Computed values

electron-induced loss of a singly charged iodine cation from gas-phase MgI2 leaving neutral MgI and 2 free electrons; ωB97M-V//ωB97X-D3(BJ) (remark: not checked against measurements); thermochemical threshold at 0 K: 13.69 eV